Calculated properties

DFT-r2SCAN gives Zn_i at the 90° Sb-core Shockley partial in GaSb [F-43m, No. 216] (Burgers vector 1/6⟨112⟩, line along ⟨110⟩, glide plane (111), core structure: glide set, with the double-period reconstruction, one defect per 17.3 Å of line) a shortest interatomic distance to Zn at the core in charge state -2 of 2.33 Å, a net atomic charge of Zn at the dislocation core from Löwdin population analysis, charge state -2 of 1.12 e, a distance of the lowest-energy site from the dislocation core centre, charge state -2 of 1.6 Å and a ΔV/V (Voronoi) of its most favorable site in the clean core (q = -2) of 4.3 %.

DFT-r2SCAN gives substitutional Zn on the Si site at the interstitial-type Frank partial dislocation in Si [Fd-3m, No. 227] (Burgers vector 1/3⟨111⟩, line along ⟨110⟩, fault plane (111), core structure: 5/7 ring, with every atom fourfold, one defect per 15.4 Å of line) a shortest interatomic distance to Zn at the core in charge state 0 of 2.39 Å, a net atomic charge of Zn at the dislocation core from Löwdin population analysis, charge state 0 of 1.14 e, a distance of the lowest-energy site from the dislocation core centre, charge state 0 of 2.4 Å and a ΔV/V (Voronoi) of its most favorable site in the clean core (q = 0) of 5.0 %.